First-principles data

Formula  Space group  Case  Theory  Result  measured
Y3SiS2  #71  -  r2SCAN  shear modulus 58 GPa; Young's modulus 142 GPa  -
V54S  #123  non-spin-polarized  r2SCAN  formation energy -0.02 eV/atom  -
Ca8Mg8GeO4(AsO4)7F8  C2  (100) surface  r2SCAN  surface energy 1.00 J/m2  -
HfY3N4  #65  neutral v_N center, under nitrogen-rich conditions  r2SCAN  formation energy 4.35 eV  -
MgRuGe  P4/nmm  -  r2SCAN+rVV10  volume 17.1 Å³/atom  -
ZnO  #216  -  r2SCAN  binding energy of a hydrogen-like donor 32.3 meV; orbital radius of a hydrogen-like donor 23.8 Å; static permittivity that screens a point charge 9.3  -
AuSO4  #61  vanadium atom occupying a S lattice site  the study of a defect in HSE06 (with r2SCAN+rVV10's lattice and size correction)  defect's donor level by HSE06, below the conduction-band bottom 1.96 eV; defect's acceptor level by HSE06, above the valence-band top 1.46 eV; defect's deepest level by HSE06, from the nearer band edge 1.46 eV  -
ZnLi2Ge3  #156  -  r2SCAN  shear modulus 33 GPa; Young's modulus 83 GPa  -
Mg4Se3S  #25  -  r2SCAN+rVV10  calculated band gap 3.30 eV  -
MgF2  #61  -  DD-RSH-CAM  calculated excess of the least direct gap over the band gap by DD-RSH-CAM 0.00 eV  -
Cr23C6-type Ni21Sc2B6 (111) surface  -  -  RPBE  adsorption energy of H by RPBE -0.56 eV; adsorption energy of O by RPBE -0.42 eV; adsorption energy of H less that of O by RPBE -0.15 eV  -
Sr2SiS4 (010) surface  #11  -  r2SCAN+rVV10  surface energy 0.51 J/m2  -
layered perovskite IrSr2O4  -  share: 10  HSE06 with 10% exact exchange  band gap by HSE06 with 10% exact exchange 0.00 eV  band gap = 0.62 eV (approximate value)
Al8In7Zn8SbO32  #12  -  r2SCANh  formation energy -2.22 eV/atom  -
GeSiON2  #8  -  HSE06  calculated band gap 5.26 eV  -
CaLa3O4Se3  Amm2  -  r2SCAN  calculated band gap 0.00 eV  -